Compound; Symmetry; Case; Method; Remark; Isotropic ⁹¹Zr hyperfine coupling a [MHz]
HfZrO4; Pc; La on Zr's site next to Sc on Hf's site, polar orthorhombic phase, Hf and Zr in alternate (001) planes, charge -1, spin 1/2, about C1 symmetry, nucleus: Zr with 7 O at 2.03 to 2.28 Å, 2.09 Å from the atom with the most spin; DFT-HSE06; "this charge is never the stable one; the isotropic part is numerically unsure by about 3 MHz; the isotropic part lacks core polarization"; 14.9